First-principles data

a parallel bilayer of MoSi2N4 sliding from AbBcBbA BcCaCcB to AbBcBbA CaAbAaC stacking, at -4% biaxial strain, sites lettered from the bottom, anions in capitals by LDA (remark: the same calculation in r2SCAN+rVV10 missed its lab check) → width of a shear domain wall (Frenkel-Kontorova model) 9.55 nm